Er2BiTe in R-3m by PBEsol -> Fermi-surface average of v_F 0.316 10⁵ m/s, spin polarization ratio near the Fermi energy -97.25 %, largest atomic spin magnetic moment 2.475 μ_B
NbGa in Cmcm, -1% biaxial strain in the (010) plane by PBEsol -> Fermi-surface average of v_F 4.608 10⁵ m/s, strain energy per atom 3.424 meV atom⁻¹, avg. in-plane stress (+ = tension) -3.416 GPa
RuPtGa₂ in P4/mmm, No. 123 by PBEsol (remark: doubtful) -> Fermi-surface average of v_F 5.365 10⁵ m/s
nickel trialuminide in Pmmm, No. 47 by HSEsol (remark: doubtful) -> Fermi-surface average of v_F 9.795 10⁵ m/s